First-principles data

We ran r²SCAN, from the optical spectrum on Ti₃MgN₄ (Pm3̄m) and found that its Drude plasma energy ħω_p is 5.59 eV.
We ran DFT (r2SCAN) on Mn2Co (I4/mmm) and found that its volume is 12.6 Å^3/atom.
We ran DFT (r2SCAN) on HfO (P6̄2m) and found that its D_calc is 12.98 g cm⁻³, its formation energy with respect to competing phases is 80 meV atom⁻¹, its atomization energy per atom is 7.39 eV atom⁻¹ and its electronic DOS g(EF) is 0.01 per eV per atom.
When Nb₃S₄ (P6₃/m) is calculated with r²SCAN, from the Fermi surface, the average plasma frequency is 1.72 eV.